At the r2SCAN level, TiO2 in I41/amd (anatase structure, shear on the (010) plane along [100], all other stress components relaxed) (remark: past the first instability in r2SCAN) shows a volume change (at 38.5% shear strain) of 1.1 % and a volume change (at 42% shear strain) of 2.0 %.
At the RPBE//rev-vdW-DF2 level, the reaction HCHO* → CH2* + O* on Ir(111) precovered with 2.5 Me-amd per nm² (1.61 nm² cell, Me-amd: N,N'-dimethylacetamidinate) (remark: the clean surface's value is doubtful; the clean surface's cell may differ in width) shows an energy of the transition state less that on the clean surface, both relative to the gas of 0.12 eV.
At the r2SCAN ΔSCF on HSE06 geometries level, an O atom (bonded to 1 H at 0.97 Å and 3 Ga at 1.92 to 2.21 Å; bonded to the added H; 5.8 Å into the β-Ga2O3 from the interface) at an O vacancy with added 2 H (charge +2; 2.4 Å into the β-Ga2O3 from the interface) in a stack of a-Al2O3/(-201) β-Ga2O3 heterostructure (remark: atoms' shifts narrowly missed their lab check; one small model of the interface; the glass has partly ordered) shows a core-level O 1s binding-energy shift (relative to the same atom without the defect) of 2.82 eV.
According to r2SCAN + harmonic transition-state theory, V_O near the interface of orthorhombic HfO2 with its (100) face on amorphous SiO2 (0.3 Å into the orthorhombic HfO2 from interface 1, total charge 0, reaction: the O vacancy + H2 → 2 H on its cations) (remark: one path at one site in one model; the bonds that change differ from those named; only H's modes are counted; no tunnelling; not checked against measurements) has a kinetic isotope effect on the forward rate, hydrogen over deuterium (at 125 °C) of 2.0, a kinetic isotope effect on the forward rate, hydrogen over deuterium (at 400 °C) of 2.0, a kinetic isotope effect on the reverse rate, hydrogen over deuterium (at 125 °C) of 2.6 and a kinetic isotope effect on the reverse rate, hydrogen over deuterium (at 400 °C) of 1.9.